First-principles data

A (11-1) slab of Rb7TlCrMo7Sb8O48 [No. 8] (nonmagnetic calculation) was studied in r2SCAN (remark: may be polar), where its surface energy γ equals 0.82 J/m^2.